r²SCAN run on AlN (P63mc) with Te on 1.39% of the N sites (6.7×10²⁰ cm⁻³), periodic array of neutral dopants, at the undoped r2SCAN lattice, site symmetry m, no spin-orbit coupling (remark: not checked against measurements) finished: ΔE on doping (lowest sublevel of the split CB edge, majority spin) = -1.158 eV, share of spectral weight held by the lowest level resulting from the splitting of the majority-spin CBM = 12 %, ΔE on doping (2nd-lowest sublevel of the split CB edge, majority spin) = 0.089 eV, spectral weight of level 2 (second-lowest in energy) of the split conduction band edge, majority spin = 79 %
r2SCAN on r2SCAN+rVV10 geometries run on 2H-MoTe2:Os (P63/mmc, [Os] = 5.4×10²⁰ cm⁻³, 4.17% of Mo sites), bulk layered material, dopants in the neutral charge state, periodically repeated, pristine-host r2SCAN+rVV10 cell, C2v (mm2) point symmetry at the dopant site, without SOC (remark: not checked against measurements) finished: E(lowest split CBM level, doped) − E_CBM(undoped) = -0.077 eV, spectral weight of the lowest CBM-derived level = 11 %, doping-induced energy shift of the second level from the bottom of the split CB edge manifold = 0.012 eV, unfolded spectral weight of the second-lowest component of the split conduction band minimum = 63 %, doping-induced shift of the third-lowest sublevel of the split conduction band edge = 0.177 eV, spectral weight of the third-lowest component of the split conduction band edge = 15 %
LAK on r2SCAN geometries run on cubic SrTiO3 (Pm-3m) with a 12.5% Zr fraction on the Ti sublattice (2.1×10²¹ cm⁻³), periodically doped with neutral impurities, r2SCAN cell parameters from before doping, excluding SOC (remark: not checked against measurements; forms that distort the whole host were lower) finished: E(lowest split CBM level, doped) − E_CBM(undoped) = 0.052 eV, spectral weight of the lowest CBM-derived level = 73 %, doping-induced energy shift of the second level from the bottom of the split CB edge manifold = 0.432 eV, unfolded spectral weight of the second-lowest component of the split conduction band minimum = 25 %
LAK on r2SCAN geometries run on germanium (space group Fd-3m) with a substitutional sulfur concentration of 1.4×10²¹ atoms/cm³ (3.12 at.%), periodic neutral impurities, r2SCAN lattice of the undoped host, spin-orbit coupling neglected, conduction band minimum taken at the L point (remark: not checked against measurements; its carriers are neither clearly free nor bound; the conduction band edge is ill-defined) finished: E(lowest split CBM level, doped) − E_CBM(undoped) = -0.836 eV, spectral weight of the lowest CBM-derived level = 20 %, doping-induced energy shift of the second level from the bottom of the split CB edge manifold = -0.082 eV, unfolded spectral weight of the second-lowest component of the split conduction band minimum = 71 %
r²SCAN run on O-doped AlSb (F-43m, 5.4×10²⁰ cm⁻³, 3.12% of Sb sites substituted), periodic charge-neutral dopants, lattice of the undoped crystal from vdW-corrected r2SCAN (rVV10), site point group 3m, no spin-orbit coupling (remark: not checked against measurements) finished: ΔE on doping (lowest sublevel of the split CB edge, majority spin) = 0.006 eV, share of spectral weight held by the lowest level resulting from the splitting of the majority-spin CBM = 79 %, ΔE on doping (2nd-lowest sublevel of the split CB edge, majority spin) = 0.272 eV, spectral weight of level 2 (second-lowest in energy) of the split conduction band edge, majority spin = 10 %
LAK on r2SCAN geometries run on Ge-doped GaSb (F-43m, 6.25% of Ga sites substituted, 1.1×10²¹ cm⁻³), neutral dopant repeated periodically, cell clamped at the dopant-free r2SCAN+rVV10 lattice, SO coupling ignored (remark: not checked against measurements) finished: E(lowest split CBM level, doped) − E_CBM(undoped) = -0.302 eV, spectral weight of the lowest CBM-derived level = 77 %, doping-induced energy shift of the second level from the bottom of the split CB edge manifold = 0.266 eV, unfolded spectral weight of the second-lowest component of the split conduction band minimum = 19 %
r²SCAN run on Si-doped InAlP2 (P-4m2, 3.12% of In sites substituted, 3.4×10²⁰ cm⁻³), atomically ordered alloy, neutral dopants on a regular lattice, r2SCAN cell of the dopant-free crystal, SOC off (remark: not checked against measurements) finished: E(lowest split CBM level, doped) − E_CBM(undoped) = -0.068 eV, spectral weight of the lowest CBM-derived level = 91 %, doping-induced energy shift of the second level from the bottom of the split CB edge manifold = 0.491 eV, unfolded spectral weight of the second-lowest component of the split conduction band minimum = 7 %
HSE06 on r2SCAN geometries run on N-doped InAs (F-43m, 5.6×10²⁰ cm⁻³, 3.12% of As sites substituted), neutral dopant repeated periodically, cell clamped at the dopant-free r2SCAN+rVV10 lattice, SO coupling ignored (remark: not checked against measurements) finished: E(lowest split CBM level, doped) − E_CBM(undoped) = -0.304 eV, spectral weight of the lowest CBM-derived level = 85 %, doping-induced energy shift of the second level from the bottom of the split CB edge manifold = 0.946 eV, unfolded spectral weight of the second-lowest component of the split conduction band minimum = 10 %
LAK on r2SCAN geometries run on R3m InGaZnO4 with 25% of the Ga atoms replaced by Sb (3.1×10²¹ cm⁻³), ordered uncharged dopants of point symmetry m, crystal with separate gallium and zinc layers, r2SCAN-optimized lattice of the undoped material, spin-orbit effects ignored (remark: not checked against measurements) finished: E(lowest split CBM level, doped) − E_CBM(undoped) = -2.337 eV, spectral weight of the lowest CBM-derived level = 10 %, doping-induced energy shift of the second level from the bottom of the split CB edge manifold = 0.908 eV, unfolded spectral weight of the second-lowest component of the split conduction band minimum = 65 %
TASK on r2SCAN geometries run on MgZnO2 (Pmc21) with Hf replacing 6.25% of the Zn atoms, i.e. 1.3×10²¹ Hf atoms per cm³, atomically ordered alloy, neutral dopants on a regular lattice, r2SCAN cell of the dopant-free crystal, SOC off (remark: not checked against measurements; the conduction band edge is ill-defined) finished: E(lowest split CBM level, doped) − E_CBM(undoped) = -0.837 eV, spectral weight of the lowest CBM-derived level = 48 %, doping-induced energy shift of the second level from the bottom of the split CB edge manifold = 0.719 eV, unfolded spectral weight of the second-lowest component of the split conduction band minimum = 47 %
r²SCAN run on AlP (F-43m) with Se on 1.56% of the P sites (3.8×10²⁰ cm⁻³), periodic array of neutral dopants, at the undoped r2SCAN lattice, no spin-orbit coupling (remark: not checked against measurements) finished: E(lowest split CBM level, doped) − E_CBM(undoped) = -0.098 eV, spectral weight of the lowest CBM-derived level = 33 %, doping-induced energy shift of the second level from the bottom of the split CB edge manifold = 0.005 eV, unfolded spectral weight of the second-lowest component of the split conduction band minimum = 67 %
r²SCAN run on GaAlAs2 (P-4m2) with C on 6.25% of the Ga sites (6.8×10²⁰ cm⁻³), ordered alloy, periodic array of neutral dopants, at the undoped r2SCAN lattice, no spin-orbit coupling (remark: not checked against measurements; the conduction band edge is ill-defined) finished: ΔE on doping (lowest sublevel of the split CB edge, majority spin) = -0.951 eV, share of spectral weight held by the lowest level resulting from the splitting of the majority-spin CBM = 19 %, ΔE on doping (2nd-lowest sublevel of the split CB edge, majority spin) = -0.079 eV, spectral weight of level 2 (second-lowest in energy) of the split conduction band edge, majority spin = 45 %, shift on doping of the third-lowest level of the split conduction band edge (majority spin) = 0.056 eV, spectral weight of the third-lowest CBM-derived level (majority spin) = 17 %